Computed values

1. wurtzite AlN (space group P63mc), C on N's site next to Si on Al's site, charge 0, atom: Al with 3 N at 1.90 to 1.91 Å and 1 C at 1.93 Å, 1.9 Å from the defect: r2SCAN ΔSCF (remark: such values missed their lab check, which had only other elements) Al 2p BE shift vs. pristine crystal -0.61 eV, initial-state Al 2p binding-energy shift with respect to the pristine crystal -0.49 eV, final-state relaxation contribution to the Al 2p BE shift from the perfect-lattice value -0.12 eV